Computed values

The reaction N-H* + BuCHCH2 → N-(BuCHCH2·H)* (BuCHCH2 = 1-hexene) on amorphous Si3N4 with surface densities of 4.3 NH2 and 4.3 NH per nm² (supercell area of 1.16 nm²) was studied in ωB97M-V//r²SCAN+rVV10 (remark: r2SCAN+rVV10 missed its lab check on barriers; its edge-sharing tetrahedra may be unusually reactive; one patch of a glass that a learned potential made; the slab has a lower form), where its activation barrier relative to the adsorbed state equals 2.42 eV and its transition-state energy referenced to the reactants at infinite separation equals 1.70 eV.
The reaction RuO4 → RuO3* + O* at a full inhibitor layer of aniline (bound by aniline → C6H6N* + ½ H2; 1.9 per nm²) on bare ruthenium(0001) (supercell area of 1.57 nm²) was studied in optB88-vdW//r²SCAN+rVV10 (remark: not checked against measurements), where its reaction energy to the adsorbed products, relative to the separated reactants equals -5.32 eV.
gaseous ZnI2⁺ (doublet, cation of: zinc diiodide) was studied in ωB97X-D3(BJ), where its ω_1 (harmonic, 4 modes in ascending order) equals 46 1/cm, its ω_2 (harmonic, 4 modes in ascending order) equals 50 1/cm, its ω_3 (harmonic, 4 modes in ascending order) equals 134 1/cm and its ω_4 (harmonic, 4 modes in ascending order) equals 342 1/cm.
Within dielectric-dependent range-separated hybrid r²SCAN, Nb on Mo's site in free-standing monolayer 2H-MoTe2 (remark: such values missed their lab check) is found to have a (1−/0) defect level above the top of the valence band of 0.69 eV, a (1−/0) defect level below the bottom of the conduction band of 1.21 eV and an absolute (0/-1) transition level (vacuum level = 0) of -4.71 eV.
V lattice-matched in-plane to an W(100) substrate was studied in GGA-PBEsol (remark: the same calculation in r2SCAN+rVV10 missed its lab check on wetting), where its per-atom energy of deposited monolayer 1 relative to the unstrained bulk metal (negative if the film wets the substrate) equals -0.81 eV, its energy per atom to add ML 2, referenced to strain-free bulk metal equals -0.06 eV, its energy per atom to add ML 3, referenced to strain-free bulk metal equals -0.13 eV, its formation energy of the first monolayer per unit area, from the bulk metal and the bare substrate equals -1.30 J/m² and its energy cost per atom of placing the first monolayer in the second layer, with the substrate's top layer above it equals 0.61 eV.
Cl⁻ formation from gaseous LuOCl by electron-induced ion-pair dissociation, leaving LuO⁺ was studied in r²SCAN-D4//ωB97X-D3(BJ) (remark: not checked against measurements), where its thermochemical threshold at 0 K equals 7.79 eV.
An In atom (bonded to 5 O at 2.04 to 2.22 Å) in non-crystalline In–Ga–Zn oxide with [In]:[Ga]:[Zn] = 10:1:1 (no defects, quench #4) was studied in r²SCAN with semicore states (remark: such values missed their lab check, which had only other elements; a learned potential made the glass; the sign means little, as η is near 1), where its ¹¹⁵In quadrupolar coupling constant C_Q equals -160 MHz.
N on an outer site of S in free-standing monolayer TiS3 was studied in rev-vdW-DF2 (remark: a carrier spreads over the cell; a lower bound, as the guest's own compounds aren't counted; not checked against measurements), where its neutral defect formation energy (Ti-rich, N from N2 gas) equals 0.20 eV and its neutral defect formation energy (S-rich, N from N2 gas) equals 1.59 eV.
A surface Ru atom (bonded to 6 Al and 4 Ru, and to C of the adsorbate; 0.1 Å above the adsorbate-free surface's top heavy atom; one of 2 alike) beside reacted tricarbonyl(2,3-dimethylbutadiene)ruthenium (split into C8H10O2Ru (on Al and Ru) and CO (on Ru)) on bare RuAl(110) (coverage 1.00 per nm²) was studied in PBEsol ΔSCF on r²SCAN+rVV10 geometries (remark: its lab check passed, but had no case like this; other products may be lower), where its ruthenium 3d5/2 core-electron binding energy shift (ΔCEBE) from the same level in the substrate equals 0.02 eV.
An O atom (bonded to 1 In and 2 Ga; 3.71 Å from the defect) at interstitial H (charge +1; as a hydroxyl; nearest metals Ga at 2.4 Å, Ga at 2.5 Å, Ga at 2.8 Å, Ga at 2.8 Å and In at 3.2 Å) in non-crystalline In–Ga–Zn oxide with [In]:[Ga]:[Zn] = 2:3:1 was studied in r²SCAN (remark: not checked against measurements; a learned potential made the glass; without the cell's charged background, about 0.2 eV higher per unit of positive charge; with the core hole its sign may differ), where its initial-state O 1s core-level binding energy shift relative to the O average in the defect-free film equals -0.32 eV and its initial-state contribution to the O 1s binding energy shift, referenced to the same atom with no defect present equals 0.09 eV.
Within CCSD(T)//ωB97X-D3(BJ), the gas-phase dissociative ionization e⁻ + SiH3CH2SiH2Me → SiH2Me⁺ + CH2SiH3 + 2 e⁻ (parent molecule: 1,3-disilabutane) (remark: not checked against measurements) is found to have a thermochemical threshold at 0 K of 11.15 eV.
The reaction Zn* + 2 F* + 2 SiCl4(g) → Zn vacancy + ZnCl2(g) + 2 SiFCl3(g) at a top Zn atom (originally bonded to 4 F and 1 O) on fluorinated wurtzite ZnO(10-10), with 11.9 F per nm² (1.34 nm² cell) was studied in rev-vdW-DF2//r²SCAN+rVV10 (remark: r2SCAN+rVV10 missed its lab check on which materials etch; the surface is metastable, as it has a lower form), where its overall reaction energy per removed atom equals 0.04 eV.
Within rev-vdW-DF2 on r²SCAN+rVV10 geometries, isolated antimony atom on a free-standing hexagonal BN monolayer with a single nitrogen vacancy (remark: the same calculation in r2SCAN+rVV10 missed its lab check) is found to have an E_bind at the most favourable binding site, free-atom reference, positive when bound of 4.30 eV, a saddle-point energy for passing through, measured from the free-atom limit of 2.10 eV, an energy relative to an adatom on the pristine sheet at its deepest site of -4.12 eV and an energy relative to an adatom on the pristine sheet at the transition state for passing through of 2.27 eV.
Within ωB97X-D3(BJ), gaseous AcOEt (name: ethyl acetate) is found to have a least positive CH3 fragment charge (Hirshfeld) of 0.03 e, a max. signed Hirshfeld charge on one CH3 group of 0.07 e, a total Hirshfeld charge of the CH2 moiety of 0.11 e, a least positive Hirshfeld partial charge among the oxygen atoms of -0.29 e, a maximum O partial atomic charge (Hirshfeld) of -0.13 e and a Hirshfeld partial atomic charge on the carbon without a bonded hydrogen neighbour of 0.20 e.
B at a vacancy trap on the Rh sublattice of RhSi (space group #62) (boron with 3 Si and 2 Rh in its coordination shell) was studied in r²SCAN, where its B Bader charge equals -0.96 e and its volume of the B atom's Bader basin equals 11.4 Å^3.
an adlayer of TiCp on Al-terminated γ-TiAl(110) (A = 1.37 nm²) was studied in r²SCAN+rVV10//rev-vdW-DF2 (remark: not checked against measurements; at best metastable in rev-vdW-DF2; a forced packing, past saturation; the slab's lower magnetic state isn't used), where its E_f per adsorbate at 5.8 nm⁻² (average, referenced to Ti(s), CH4(g) and H2(g)) equals 5.87 eV.
The reaction O-H* + Si(OEt)4 → O-Si(OEt)3* + EtOH (first ligand exchange) on amorphous SiO2 with 4.1 OH/nm² (surface supercell of 1.45 nm²) was studied in r²SCAN+rVV10 (remark: one patch of a glass that a learned potential made), where its ZPE(TS) − ZPE(adsorbed state) equals -0.09 eV, its zero-point energy correction to the transition-state energy relative to the separated reactants equals -0.08 eV, its change in zero-point energy on adsorption, before reaction equals 0.01 eV and its ZPE correction to the reaction energy, separated reactants → separated products equals -0.01 eV.
Within DFT-LDA, Zn-substituted m-phase HfO2 (P21/c) with a Zn cation fraction of 9.38% and a compensating O-vacancy fraction of 4.69% (zero external stress, random alloy modelled by one Hf29Zn3O61 SQS) (remark: not checked against measurements) is found to have a smallest of the three pseudocubic lattice parameters of 5.067 Å, an intermediate axis length of the pseudocubic unit cell of 5.087 Å and a max(apc, bpc, cpc) of 5.225 Å.
P42/nmc tetragonal Hf0.5Zr0.5O2 containing 6.25% germanium on the metal sites (lattice-matched to the polar phase's (001) plane under -1% biaxial strain, own minimum-energy orientation, cation disorder from a single Hf15Zr15Ge2O64 SQS) was studied in r²SCAN+rVV10 (remark: this method missed its lab check), where its one third of the trace of the static dielectric tensor at fixed strain equals 46.9, its static ε^S33 in the film frame, with the fourfold axis in the film plane equals 56.1, its lowest eigenvalue of the clamped static dielectric tensor equals 17.9, its median principal value of the static relative permittivity tensor, constant strain equals 54.3 and its maximum principal static dielectric constant, strain-clamped equals 68.6.
the aqueous cleavage of the Si-O bond of SiF3-OSiH3 (a cluster model of SiO2) by NH2O⁻ (3 further explicit waters, etchant at 1 mol/L, associative path) was studied in PBE0-D3(BJ)/SMD//B3LYP-D4 (remark: this method missed its lab check), where its relative Gibbs energy of TS4 (Si-O bond forming, 25 °C, separated reactants = 0) equals -37.0 kJ mol⁻¹, its free energy of the adduct INT4 relative to the isolated reactants at 25 °C equals -65.8 kJ mol⁻¹, its Gibbs energy of the fifth transition state relative to the separated reactants (Si-O breaks and H transfer, 25 °C) equals -21.9 kJ/mol and its ΔG of the product complex vs. separated reactants (25 °C) equals -59.8 kJ mol⁻¹.
a free-standing (100) slab of polar orthorhombic (Pca21) ZrO2 with 2 cation layers (polarization along c, H2O adsorbed on both sides, 2 per side per 26 Å² surface cell) was studied in PBEsol on r²SCAN+rVV10 geometries (remark: not checked against measurements; sensitive to the arrangement of H), where its absolute vacuum-level difference between the two surfaces equals 0.00 eV.
Within scalar-relativistic CCSD(T), the isolated neutral Ar–Ge diatomic system (lowest electronic state obtained, classical binary collision, repulsive part of the potential only, energy in the centre-of-mass frame) (remark: not checked against measurements) is found to have a σMT(E = 100 eV) of 3.75 Å², a σMT(E = 300 eV) of 2.13 Å² and a σMT(E = 1000 eV) of 1.06 Å².
A full inhibitor layer of butyltrihydroxysilane (bound by Si(nBu)(OH)3 → SiC4H11O3* + ½ H2) on bare tungsten(110) (in-plane cell area 1.48 nm², areal density of 5.4 molecules/nm²) was studied in r²SCAN+rVV10 (remark: its electronic state is in doubt; some protons have moved), where its average oxygen–tungsten distance for the bonds that attach the adsorbate to the surface equals 2.23 Å, its mean net Bader charge of the largest adsorbed fragment per molecule equals -0.69 e and its dipole moment change per cell with respect to the uninhibited surface (positive end outward = positive) equals 1.97 e Å.
Within GGA-PBEsol, In-substituted m-phase Hf0.5Zr0.5O2 (P21/c) with an In cation fraction of 12.5% and a compensating O-vacancy fraction of 3.12% (zero external stress, random alloy modelled by one Hf14Zr14In4O62 SQS) (remark: not checked against measurements) is found to have a smallest of the three pseudocubic lattice parameters of 5.147 Å, an intermediate axis length of the pseudocubic unit cell of 5.182 Å and a max(apc, bpc, cpc) of 5.308 Å.